Simulation summary

clean molybdenum (110) surface, trimethylgallium adsorbed on a full inhibitor layer of aniline (bound by aniline → C6H6N* + ½ H2; 2.6 per nm²), less one molecule per cell,, 1.54 nm² cell, gas at 10 Pa
functional: transition-state theory on optB88-vdW//r2SCAN+rVV10
remark: not checked against measurements; with estimated vibrations
log10 θ_mol,eq (fractional, non-reactive) at 250 °C: 0.0